First-principles data

Calculations on tetragonal antiperovskite Li2(OH)Cl with HSE06 yield a calculated energy band gap of 7.05 eV.
Calculations on triclinic C6H6N2O3 (P-1) with HSE06 yield a calculated energy band gap of 4.40 eV.